## cubic PrB6 (111)/trigonal Pd3P2S8 (0001) interface
r2SCAN+rVV10 results
shortest film–substrate distance: 2.90 Å
interface dipole barrier: -0.914 eV

## Fm-3m Ag(100) on Fm-3m SrS(100)
r2SCAN+rVV10 results
shortest film–substrate distance: 2.79 Å
interface dipole barrier: 1.54 eV

## bcc Li (110)/cubic HfB12 (111) interface, coincidence cell 4
r2SCAN+rVV10 results
shortest film–substrate distance: 2.23 Å

## fcc Pt (100)/cubic NaCl (100) interface, coincidence cell 2
r2SCAN+rVV10 results
shortest film–substrate distance: 2.55 Å
interface dipole barrier: 2.21 eV